Calculated properties

ordered In$_{0.5}$Ga$_{0.5}$N in P3m1, #156, uniaxial strain ∥ [0001]: -0.5%
functional: PBEsol
mean transverse strain: 0.158 %

Ni$_{3}$Ta$_{2}$O$_{8}$ in P-1, #2
functional: PBE+U
largest spin moment on one atom: 1.800 μB